DFT results

Formula & lab value & Method & Computed smallest direct gap [eV] \\
\hline
B3 aluminum phosphide & smallest direct gap = 3.6 eV (cubic, 4.2 K, at Γ point) & PBE & 3.251 \\